thermal ALD of rhodium on (211)-oriented rhodium by sequential exposure to (C5H5)Rh(cod) and O2, doses: 10 Pa for 2 s then 100 Pa for 10 s, with 5 s purges, cod: 1,5-cyclooctadiene by a mean-field microkinetic model on optB88-vdW//rev-vdW-DF2 (worse than guessing on published processes) (remark: this model missed its lab check; depends on steps whose barriers are unknown; every site acts as a step edge in the model; the precursor already loosens a ligand as it lands; the model has no sink for the precursor's carbon, so any that stays limits growth; crowding rests on a rough rule; saturation is unsure, as dense layers rebuild the surface; self-limited growth; the cycles swing, perhaps falsely, and their mean is taken) => net Rh atom uptake per ALD cycle at 200 °C 2.0 atoms/nm²